Simulation summary

| formula | symmetry | system | functional | remark | result |
|---|---|---|---|---|---|
| gas-phase abstraction from Zn(C$_2$H$_5$)$_2$ by atomic oxygen to form Zn(C$_2$H$_4$)(C$_2$H$_5$) and OH | - | - | PBE0-D3(BJ)//ωB97X-D3(BJ) | the same calculation in ωB97M-V missed its lab check on activation energies; the saddle lies below the separated products | Δ‡H at 298 K (triplet PES, referenced to separated reactants) -113.7 kJ mol⁻¹ |
| Ga$_3$AlP$_4$ | #215 | Li$_{Ga}$, chemically ordered alloy | HSE06 | may be too deep | trap level E$_t$ − E$_v$ (0/−1) 0.28 eV; trap depth E$_c$ − E$_t$ (0/−1) 2.00 eV; trap level E$_t$ − E$_v$ (−1/−2) 0.67 eV; trap depth E$_c$ − E$_t$ (−1/−2) 1.61 eV |
| SiHCl$_3$ + HBr → SiBrCl$_3$ + H$_2$ (gas-phase protonolysis) | - | - | ωB97M-V//ωB97X-D3(BJ) | - | ΔH$_{rxn}$ at 298 K -68.1 kJ mol⁻¹; ΔG$_{rxn}$ (100 °C, 1 bar) -57.6 kJ mol⁻¹; ΔG$_{rxn}$ (200 °C, 1 bar) -55.1 kJ mol⁻¹; ΔG$_{rxn}$ (300 °C, 1 bar) -52.8 kJ mol⁻¹; ΔG$_{rxn}$ (400 °C, 1 bar) -50.6 kJ mol⁻¹ |
| amorphous In-Zn oxide (In:Zn = 1:2) | - | Zn atom (bonded to 5 O; to 4 O without the defect; 2.99 Å from the defect) at an O vacancy with one H 4.2 Å away (charge -1; as H on metal; the missing O was bonded to 2 In and 2 Zn; the metals nearest to the vacant site are In at 1.6 Å, Zn at 2.0 Å, Zn at 2.5 Å, In at 3.1 Å and Zn at 3.3 Å) | HSE06 on r2SCAN geometries | such values missed their lab check; a learned potential made the glass; it may ionize in a larger cell; metals trap two of the electrons, and in HSE06 such forms are almost never as stable as charge +1 | C_Q (e²qQ/h) of ⁶⁷Zn 23.8 MHz |
| fluorinated m-ZrO$_2$($\bar{1}$11) with 18.0 F/nm² | - | ligand transfer F* + AlCl(CH3)2 → Cl* + AlF(CH3)2, which hands Cl to a top Zr atom (originally bonded to 5 F and 3 O; already with 2 Cl in place of as many F), 1.33 nm² surface cell | HSE06-D3(BJ)//r2SCAN+rVV10 | r2SCAN+rVV10 missed its lab check on barriers; a more strongly bound state lies off this path; the ligand ends on another atom; the starting surface has a lower form; the surface is metastable, as it has a lower form | highest overall barrier between any state and a later state, with the desorption step counted 1.55 eV |
| Al- and Ta-codoped o-ZrO$_2$ (Pca2₁), Al at 6.25% and Ta at 6.25% of the cation sublattice | - | (001) thin film, in-plane biaxial strain -2%, one Zr$_{28}$Al$_2$Ta$_2$O$_{64}$ quasirandom supercell, homogeneous ferroelectric switching along the polar/spacer layer-exchange path | r2SCAN+rVV10 | this method missed its lab check; real films switch at far lower fields | homogeneous-switching coercive field from the path's steepest slope, forward 10.0 MV/cm; backward-switching intrinsic E$_c$, from the steepest gradient of the energy–polarization path 9.2 MV/cm |
| amorphous ternary oxide containing gallium and zinc in a mole ratio of 2 to 1 | - | 48 Ga atoms, quenched structure 4, no defects | LAK on r2SCAN geometries | such values missed their lab check; a learned potential made the glass | site-averaged absolute value of C_Q for ⁷¹Ga (all Ga sites) 16.7 MHz; average absolute ⁷¹Ga NQCC (C_Q) across the 39 sites bonded to 4 O atoms 17.6 MHz; average absolute ⁷¹Ga NQCC (C_Q) across the 9 sites bonded to 5 O atoms 12.8 MHz |
| amorphous InGaZnO$_4$ surface with OH at an areal density of 6.9 nm⁻² | - | O atom (in C4H13N2OZr; bonded to H and Zr; accepting an H bond from O) of the adsorbed product of the step O-Zr(NMe2)3* + H2O → O-Zr(NMe2)2(OH)* + HNMe2 (earlier: Zr(NMe2)4 binds at O-H and loses NMe2 as HNMe2), areal coverage of 0.86 per square nanometer | PBEsol ΔSCF on r2SCAN+rVV10 geometries | its lab check passed, but had no case like this; one small patch, and a learned potential made the glass; the surface is metastable, as it has a lower form; the product may have lower forms | O 1s binding energy (referenced to the vacuum level of the adsorbate-free surface, calibrated to one measured line) 535.99 eV; E$_B$(O 1s) − E$_B$(substrate O 1s) 1.34 eV |
| Al$_8$SbAs$_7$ | #216 | Zr$_{Al}$, ordered alloy, 16e site, 4 As neighbours at a mean 2.48 Å | DD-RSH-CAM | less sure for a partly filled d or f shell; this method missed its lab check | trap level E$_t$ − E$_v$ (+1/0) 1.16 eV; trap depth E$_c$ − E$_t$ (+1/0) 0.62 eV |
| Ru | #194 | Si_Ru-N_i pair, 96-atom host supercell, defects separated by 1.71 Å, no host atom adjacent to both, 4 ruthenium atoms next to the nitrogen | r²SCAN | - | shortest nitrogen-ruthenium distance 2.04 Å |
| α-Al$_2$O$_3$ | - | Si$_{Al}$-Hf$_{Al}$ complex, charge -1, spin 1/2, about C3 symmetry, nucleus: Al with 6 O at 1.84 to 1.99 Å, 3.23 Å from the atom with the most spin, mean of 3 alike | DD-PBE0 on HSE06 geometries | this charge is never the stable one; the isotropic part lacks core polarization | isotropic ²⁷Al HFCC -3.84 MHz; b(²⁷Al) = (A$_∥$ − A$_{iso}$)/2 0.55 MHz |
| low-cristobalite SiO$_2$ (101) facet terminated by single silanols at 4.9/nm² | - | C atom (in C7H9Mn; bonded to H, 2 C and Mn; one of 4 alike) of the adsorbed product of the step O-H* + Mn(EtCp)2 → O-Mn(EtCp)* + EtCpH, areal coverage of 0.61 per square nanometer | HSE06 ΔSCF on r2SCAN+rVV10 geometries | not checked against measurements; the free molecule's spin state is unsure; the product may have lower forms | carbon 1s core-electron binding energy shift (ΔCEBE) from C bonded to 4 H in gaseous CH$_4$ -1.41 eV |
| Ge(100)-(2×1)-H phase with all dimers doubly occupied as H–Ge–Ge–H | - | band of the antisymmetric Hf-N stretch of N bonded to two C and Hf (mixed with the N-C stretch of CH2 bonded to C and N; one mode per cell) at the reacting site after the step Ge-H* + Hf(NEtMe)4 → Ge-Hf(NEtMe)3* + HNEtMe, cell area 1.3 nm² | PBEsol | not checked against measurements; the product may have lower forms; rough, from few k-points | absolute IR intensity A per cell (E ∥ surface, both directions summed) 35 km/mol |
| Si$_4$O$_5$N$_2$ on (001) silicon | - | N vacancy (charge -1; 1.6 Å into the amorphous Si4O5N2 from the interface; nearest its centre are Si at 1.0 Å, Si at 1.5 Å and Si at 2.1 Å) in a stack | PBEsol on HSE06 geometries | atoms' shifts narrowly missed their lab check; one small model of the interface | initial-state N 1s XPS shift produced by the defect at a single atomic site 2.9 Å from its center -0.78 eV; defect-induced initial-state O 1s binding-energy shift for one atom 2.9 Å from the defect center (lower-valued of 2 site types at that distance) -0.48 eV; defect-induced O 1s core-level binding energy shift (initial-state approximation, single atom at 2.9 Å from the defect centre, higher-valued of 2 groups there) -0.27 eV; defect-induced initial-state Si 2p binding-energy shift for one atom 3.0 Å from the defect center (lower-valued of 2 site types at that distance) -0.61 eV; defect-induced Si 2p core-level binding energy shift (initial-state approximation, single atom at 3.0 Å from the defect centre, higher-valued of 2 groups there) -0.14 eV; initial-state Si 2p XPS shift produced by the defect at a single atomic site 3.1 Å from its center -0.36 eV |
| AlH(CH3) adsorbed on Al-terminated RuAl(100) precovered with 3.1 (Cp) per nm² | - | 1.61 nm² cell | rev-vdW-DF2 | - | shortest bond from adsorbate Al to surface Al 2.57 Å; nearest-neighbour Al_ads–Ru_surf distance 2.61 Å; nearest-neighbour C_ads–Al_surf distance 2.51 Å; nearest-neighbour H_ads–Al_surf distance 1.75 Å; adsorbate Al–C bond length 2.06 Å; longest C–H bond in the adsorbed species 1.11 Å |
| beta-Ga$_2$O$_3$ | - | Ge$_{Ga}$-Be$_{Ga}$ complex, charge +1, spin 1/2, on the Ga site with 4 O at a mean 1.84 Å and the Ga site with 4 O at a mean 1.84 Å, about C1 symmetry, nucleus: Be with 4 O at 1.60 to 1.90 Å, part of the defect, 1.9 Å from the atom with the most spin | PBEsol on HSE06 geometries | - | isotropic hyperfine coupling constant for ⁹Be 2.33 MHz; ⁹Be dipolar HFC constant A$_{dip}$ (A∥ = A$_{iso}$ + 2A_dip) -0.74 MHz; ⁹Be quadrupole coupling constant 0.92 MHz; net spin within the atom's Voronoi cell -0.006 electrons |
| Sc_Rh defect 3.7 Å below the Rh(100) surface | - | - | RPBE on rescaled rev-vdW-DF2 geometries | the same calculation in rev-vdW-DF2 missed its lab check on pure metals | reaction energy ΔE for host + Sc(s) → Sc-substituted host + Rh(s) -1.83 eV |
| amorphous InGaZnO_x (In/Ga/Zn molar ratio 1/1/2) | - | O atom (bonded to 1 In and 2 Ga at 1.85 to 2.24 Å), quenched structure 7, no defects | r2SCAN with semicore states | such values missed their lab check; a learned potential made the glass | ¹⁷O quadrupole coupling C_Q (eQV_zz/h) 4.36 MHz |
| amorphous Al$_2$O$_3$ sandwiched between TaN(001) electrodes with 4.8 additional O atoms/nm² | - | Al atom (bonded to 1 F at 1.71 Å and 3 O at 1.75 to 1.79 Å; bonded to the added F; 3.5 Å into the amorphous Al2O3 from the electrode's outer plane) at interstitial F (2.0 Å into the amorphous Al2O3 from the electrode's outer plane) in a stack | PBEsol ΔSCF on r2SCAN geometries | atoms' shifts narrowly missed their lab check; one small model of the interface; the stack has a lower, rebuilt form; the shift's zero is unsure by a few tenths of an eV; the frozen core made Al's shifts 12% off in test molecules | ΔE$_B$(Al 2p) relative to the mean E$_B$ 3 to 5.5 Å from the metal in amorphous Al$_2$O$_3$ without the defect 0.57 eV; Al 2p binding energy shift due to initial-state effects, taking as reference the mean line 3 to 5.5 Å from the metal in the defect-free amorphous Al$_2$O$_3$ layer 0.47 eV; final-state (screening) contribution to the Al 2p binding-energy shift with respect to the mean peak position 3–5.5 Å from the metal in amorphous Al$_2$O$_3$ without the defect 0.10 eV |
| 4H-SiC | #186 | Ca$_{Si}$, 4H polytype, charge -1, spin 1/2, on the quasi-cubic site of Si, about Cs symmetry, nucleus: C with 4 Si at 1.87 to 1.89 Å, 2.91 Å from the atom with the most spin, mean of 2 alike | PBEsol on HSE06 geometries | - | isotropic HFCC for ¹³C 2.78 MHz; anisotropic ¹³C HFC A$_{aniso}$ (A∥ = A$_{iso}$ + 2A_aniso) 1.56 MHz; net spin within the atom's Voronoi cell 0.012 electrons |
| interface-adjacent O vacancy in the Al$_2$O$_3$/In$_{0.5}$Ga$_{0.5}$As(001) heterostructure with a cation-terminated In$_{0.5}$Ga$_{0.5}$As surface | - | In$_{0.5}$Ga$_{0.5}$As side, 0.1 Å from interface 1, i.e. the upper (001) face of In$_{0.5}$Ga$_{0.5}$As with cation termination meeting Al$_2$O$_3$ | HISS | one site in one model; a metastable level in HSE06; the same calculation in HSE06 missed its lab check | (+2/+1) charge transition level above the VBM of In$_{0.5}$Ga$_{0.5}$As 0.02 eV |
| TiSi2 | Fddd | free-standing 1.24 nm thick (111) film, with a the shortest axis and c the longest, 20 atomic layers, both faces Si-terminated and cut 0.28 Å above the next Si layer, with 4.4 N atoms/nm² adsorbed in an ordered layer on the top face, 300 K, current along [1-10] | RPBE on rescaled r2SCAN geometries | not checked against measurements; for the clean film: partly reconstructed from the ideal cut | fraction of the adsorbate-free film's ballistic conductance along the same lattice direction 0.844 |
| NiSi | #62 | suspended (001)-oriented film, 1.11 nm in thickness,, 16-atomic-layer slab, Si-terminated on both sides, unrelaxed spacing of 0.59 Å to the subsurface Ni layer, ordered N adlayer of 5.9 atoms/nm² on the top surface | r²SCAN | this method missed its lab check on elements' work functions | average work function of the top and bottom surfaces 4.65 eV |
| Si$_3$N$_4$ on (001) silicon | - | interstitial H (charge +1; 0.4 Å into the Si from the interface; nearest its centre are H at 0.0 Å, N at 1.0 Å and Si at 2.3 Å) in a stack | PBEsol on HSE06 geometries | atoms' shifts narrowly missed their lab check; one small model of the interface | defect-induced Si 2p core-level binding energy shift (initial-state approximation, single atom at 2.9 Å from the defect centre, higher-valued of 2 groups there) 0.41 eV; initial-state N 1s XPS shift produced by the defect at a single atomic site 3.0 Å from its center 0.45 eV; mean defect-induced chemical shift of the silicon 2p binding energy (initial state, 2 atoms, lower-valued of 2 environments at 3.2 Å from the defect centre) 0.30 eV; defect-induced Si 2p core-level binding energy shift (initial-state approximation, single atom at 3.2 Å from the defect centre, higher-valued of 2 groups there) 0.37 eV; initial-state N 1s XPS shift produced by the defect at a single atomic site 3.3 Å from its center 0.46 eV; initial-state Si 2p XPS shift produced by the defect at a single atomic site 3.4 Å from its center 0.30 eV |